Computed values

We ran r2SCAN+rVV10 shifted to the HSE06 gap on C9H7CrNO3 [P-1] and found that its long-wavelength refractive index is 1.93, its optical dielectric constant is 3.73, its refractive index at 589 nm is 2.01, its static electronic birefringence is 0.137, its birefringence (λ = 589 nm) is 0.174 and its reciprocal dispersive power is 17.

We ran DFT-r2SCAN on K2Li2NpS4 [C2/m] and found that its unsigned on-site spin magnetic moment (Np, w/ SOC) is 2.78 Bohr magnetons and its net spin magnetisation including spin-orbit coupling is 2.86 μB per formula unit.

When PrCu2Si2 [I4/mmm] is calculated with DFT-r2SCAN, the volume per atom is 16.6 A^3/atom.

We ran r2SCAN+rVV10 on Pd4Ba3Sb4 [C2/m] and found that its d_NN(Pd–Sb) is 2.64 Å and its d_NN(Ba–Pd) is 3.40 Å.

We ran DFT-r2SCAN on FeNiTe3 [P-6c2] and found that its average Ni Bader charge is 0.12 e, its average Fe Bader charge is 0.51 e and its average Te Bader charge is -0.21 e.

We ran DFT-r2SCAN on Al3Ga3Ti2 [Pmmm] and found that its principal component of the electric field gradient at the titanium site is -0.82 ×10²¹ V/m², its EFG asymmetry parameter η at the Ti site is 0.89, its magnitude of e²qQ/h at the Ti site is 4.92 MHz and its highest NQR transition frequency for Ti is 0.963 MHz.

We ran DFT-r2SCAN on ScHf2Ni9 [P4/mmm] and found that its N(E_F) including spin-orbit coupling is 0.39 per eV per atom and its cohesion energy calculated with SO coupling is 5.22 eV per atom.

When RuCrNb2 [P4/mmm] is calculated with DFT-r2SCAN, the Fermi-level density of states is 0.34 per eV per atom.

When Er5B2O6F9 [C2/c] is calculated with DFT-r2SCAN, the formation energy from the elements is -4.02 eV per atom.

When AlSc6As2 [P-62m] is calculated with DFT-r2SCAN (remark: metallic, and in good metals electrons carry most of the heat), the ratio of bulk modulus to shear modulus is 1.65, the longitudinal acoustic velocity is 6.07 km/s, the transverse wave speed c_T is 3.52 km/s, the Debye-averaged speed of sound is 3.91 km/s, the Debye temperature θ_D is 421 K and the theoretical minimum κ_L is 0.96 W/m-K.

When IrNi3La4 [Pmm2] is calculated with DFT-r2SCAN, the elastic modulus c44 is 29.8 GPa, the elastic modulus c55 is 14.3 GPa and the elastic modulus c66 is 15.7 GPa.

When AuCu2GeSe4 [I-42m] is calculated with DFT-r2SCAN, the formation energy from the elements is -0.22 eV per atom.

When SrMoF6 [R-3] is calculated with GW (G₀W₀@r2SCAN), the calculated E_g (direct) is 4.28 eV, the calculated E_g^SOC is 4.09 eV, the absolute energy difference between the majority- and minority-spin VBMs is 4.45 eV, the magnitude of the conduction-band-edge exchange splitting is 0.85 eV, the renormalisation factor Z at the valence-band maximum is 0.79 and the quasiparticle residue at the bottom of the conduction band is 0.79.

We ran DFT-r2SCAN on SnAu3Y4 [Pmm2] and found that its resistivity–mean free path product along the worst axis is 86.0 ×10⁻¹⁶ Ω m².

When Ba3Sr3AgZn2 [P-62m] is calculated with DFT-r2SCAN, the magnetization M is 0.03 μB per atom.

When PtPSe4 [C2/m] is calculated with r2SCAN+rVV10, the calculated energy gap is 0.00 eV.

When ScMg2BiO6 [R3] is calculated with r2SCAN shifted to the HSE06 gap, the long-wavelength refractive index is 2.03, the optical dielectric constant is 4.13, the refractive index at 589 nm is 2.10, the static electronic birefringence is 0.049, the birefringence (λ = 589 nm) is 0.052 and the reciprocal dispersive power is 18.

We ran DFT-r2SCAN on Th2Ni17-type Fe17Lu2 and found that its magnetization M is 2.25 μB per atom. In the lab, it shows a saturation moment per atom of 1.83 μB (Th2Ni17 type, 4.2 K).

We ran r2SCAN+rVV10 shifted to the HSE06 gap on K2S [P63/mmc] and found that its refractive index at 589 nm (E ⊥ c) is 1.96 and its n_c(589 nm) is 1.93.

When Na2LiAlF6 [P21/c] is calculated with DFT-HSE06, the calculated E_g (direct) is 9.93 eV and the calculated E_g^SOC is 9.92 eV.

When Ca3Au2Ge [Cmmm] is calculated with DFT-r2SCAN, the σ_abs/V for a small spherical nanoparticle in water at λ = 400–700 nm is 36 μm²/μm³ and the σ_abs/V for a small spherical nanoparticle in water at λ = 700–1350 nm is 4.3 μm²/μm³.

When PtAgAsO6 [P-31c] is calculated with DFT-r2SCAN, the bulk elastic modulus is 122 GPa.

We ran r2SCAN+U on SnVO5P [P-1] and found that its modulus of rigidity (G) is 44.7 GPa, its tensile modulus is 113 GPa, its Poisson's ratio ν is 0.27, its calculated density is 4.60 g/cm^3, its incompressibility K is 78.2 GPa and its universal anisotropic index is 1.3.

We ran DFT-r2SCAN on Na2SrGdF8 [I-4m2] and found that its per-atom electron population of the occupied Gd(5d) states is 1.0, its DOS-weighted average of E − E_F over occupied Gd 5d states is -2.08 eV, its per-atom electron population of the occupied Gd(4f) states is 6.9, its DOS-weighted average of E − E_F over occupied Gd 4f states is -1.63 eV, its per-atom electron population of the occupied F(2p) states is 5.6 and its DOS-weighted average of E − E_F over occupied F 2p states is -1.21 eV.